Calculated properties

[RPBE on rescaled r2SCAN geometries] Al3Sc (Pm-3m), free-standing 0.71 nm thick (111) film, 3 atomic layers, with 3.5 Cl atoms/nm² adsorbed in an ordered layer on the top face, 300 K, current along [10-1] (remark: not checked against measurements): ratio of electrical conductivity to that of the bulk for a common constant relaxation time = 0.221